DFT results

rhombohedral Zn$_3$InAlO$_6$ [R3m, rhombohedral] (under biaxial strain of -2% in the (0001) plane) was studied in DFT-LDA, where its energy relative to the unstrained structure equals 8.207 meV/atom and its mean in-plane stress σ$_∥$ (positive = tensile) equals -6.013 GPa. tetragonal NiW [P4/mmm, tetragonal] (under +2.4% shear between [100] and [001]) was studied in SevenNet-l3i5 (machine-learned potential), where its energy relative to the unstrained structure equals 3.576 meV/atom and its shear stress τ equals 3.603 GPa. Within rigid-ion Morse (force field), monoclinic Sc$_3$AlO$_6$ [Cm, monoclinic] (-0.8% strain applied along the [010] axis) is found to have an energy relative to the unstrained structure of 0.575 meV/atom and a uniaxial stress σ (positive in tension) of -2.038 GPa. tetragonal NaBaIn$_2$GaP$_4$ [P$\bar{4}$2m, tetragonal] (uniaxially strained by -4.5% along [001], zero transverse strain) was studied in PET-MAD-S 1.6 (machine-learned potential), where its energy relative to the unstrained structure equals 10.25 meV/atom and its uniaxial stress σ (positive in tension) equals -2.676 GPa. Within GGA-PBE, orthorhombic BaPbTi$_2$O$_6$ [Imm2, orthorhombic] ((001) biaxial strain, ε$_∥$ = -1.5%, ε$_⊥$ = 0) (remark: doubtful) is found to have an energy relative to the unstrained structure of 6.109 meV/atom. FePdSi4 [R-3m] (-2.25% biaxial strain in the (0001) plane, other dimensions held) was studied in PET-OMAD-S (machine-learned potential), where its energy relative to the unstrained structure equals 16.22 meV/atom and its mean in-plane stress σ$_∥$ (positive = tensile) equals -8.766 GPa. Within GGA-PBE, trigonal tellurium (under biaxial strain of -1% in the (0001) plane) is found to have an energy relative to the unstrained structure of 0.593 meV/atom and a mean in-plane stress σ$_∥$ (positive = tensile) of -0.251 GPa. Within PET-OMAD-S (machine-learned potential), 4H-SiC [P63mc] (-0.5% biaxial strain in the (0001) plane) is found to have an energy relative to the unstrained structure of 0.939 meV/atom and a mean in-plane stress σ$_∥$ (positive = tensile) of -2.932 GPa. tetragonal Sc$_3$InN$_4$ [P4/mmm, tetragonal] (-1% strain applied along the [100] axis) was studied in PET-MAD-S 1.6 (machine-learned potential), where its energy relative to the unstrained structure equals 1.331 meV/atom and its uniaxial stress σ (positive in tension) equals -3.690 GPa. Within PET-OMat-S+D3(BJ) (machine-learned potential), monoclinic Bi$_4$NO$_4$Br [C2/m, monoclinic] (-1.5% strain applied along the [010] axis) is found to have an energy relative to the unstrained structure of 1.516 meV/atom and a uniaxial stress σ (positive in tension) of -1.772 GPa. Within PET-MAD-S 1.6 (machine-learned potential), monoclinic IrPt$_3$Si$_4$ [Pm, monoclinic] ((010) biaxial strain, ε$_∥$ = +2.4%, ε$_⊥$ = 0) is found to have an energy relative to the unstrained structure of 20.81 meV/atom and a mean in-plane stress σ$_∥$ (positive = tensile) of 8.951 GPa. Within PET-MAD-S 1.6+D3(BJ) (machine-learned potential), tetragonal In$_2$PAs [I$\bar{4}$2d, tetragonal] (under biaxial strain of +1.6% in the (100) plane) is found to have an energy relative to the unstrained structure of 3.075 meV/atom and a mean in-plane stress σ$_∥$ (positive = tensile) of 1.141 GPa. Within WC, orthorhombic MgZn$_3$O$_4$ [Amm2, orthorhombic] (-2% strain applied along the [010] axis) is found to have an energy relative to the unstrained structure of 1.343 meV/atom and a uniaxial stress σ (positive in tension) of -1.895 GPa. Within GFN1-xTB (tight binding), rhombohedral IrNi$_3$Si$_8$ [R$\bar{3}$m, rhombohedral] (under biaxial strain of +2.4% in the (0001) plane) is found to have an energy relative to the unstrained structure of 7.156 meV/atom and a mean in-plane stress σ$_∥$ (positive = tensile) of 2.825 GPa. tetragonal GdRuNiSi$_2$ [I$\bar{4}$m2, tetragonal] (+0.75% strain applied along the [001] axis) was studied in SevenNet-l3i5 (machine-learned potential), where its energy relative to the unstrained structure equals 0.345 meV/atom and its uniaxial stress σ (positive in tension) equals 0.914 GPa. Y3Sc4GaN8 [Pmmm] (-2% uniaxial strain along [100]) was studied in r²SCAN, where its energy relative to the unstrained structure equals 5.447 meV/atom and its uniaxial stress σ (positive in tension) equals -7.046 GPa. Within GGA-PBE, zinc-blende CdTe [F-43m] (+0.5% biaxial strain in the (110) plane) is found to have an energy relative to the unstrained structure of 0.354 meV/atom and a mean in-plane stress σ$_∥$ (positive = tensile) of 0.312 GPa. SnSi5Ge6 [Pmm2] (+1.5% uniaxial strain along [010], other dimensions held) was studied in SevenNet-0 (machine-learned potential), where its energy relative to the unstrained structure equals 1.451 meV/atom and its uniaxial stress σ (positive in tension) equals 1.303 GPa. Within GGA-PBEsol, Ba4Nb2O9 [P63/m] (+0.8% biaxial strain in the (0001) plane) is found to have an energy relative to the unstrained structure of 0.882 meV/atom and a mean in-plane stress σ$_∥$ (positive = tensile) of 1.146 GPa. Within GGA-PBE, rhombohedral PbCdSeTe [R3m, rhombohedral] (under biaxial strain of +2.4% in the (10$\bar{1}$0) plane) is found to have an energy relative to the unstrained structure of 6.611 meV/atom and a mean in-plane stress σ$_∥$ (positive = tensile) of 1.457 GPa. Within TPSS, 4H-germanium (under biaxial strain of +2.4% in the (0001) plane) (remark: doubtful) is found to have an energy relative to the unstrained structure of 11.65 meV/atom. trigonal Sn$_3$SiGe$_5$C$_9$ [P31m, trigonal] ((0001) biaxial strain, ε$_∥$ = +2%, ε$_⊥$ = 0) was studied in SevenNet-0 (machine-learned potential), where its energy relative to the unstrained structure equals 12.95 meV/atom and its mean in-plane stress σ$_∥$ (positive = tensile) equals 7.374 GPa. orthorhombic Cd$_2$SeTe [Pmn2$_1$, orthorhombic] (under +4.5% shear between [001] and [100]) was studied in Stillinger-Weber (force field), where its energy relative to the unstrained structure equals 4.323 meV/atom and its shear stress τ equals 0.996 GPa. Within GGA-PBE, monoclinic SnGeSb$_4$Te$_8$ [Cm, monoclinic] (+2% strain applied along the [001] axis) is found to have an energy relative to the unstrained structure of 1.814 meV/atom and a uniaxial stress σ (positive in tension) of 0.760 GPa.